crystal & space group & case & method & distance from the Sr atom to its nearest neighbour, C (charge -1) [Å] & displacement of the Sr atom from the lattice site (charge -1) [Å] \\
\hline
4H-carborundum & P63mc & point defect Sr_Si, Wyckoff 2a site, 4-fold coordinated by C, mean neighbour distance 1.88 Å & DD-RSH-CAM & 2.29 & 0.18 \\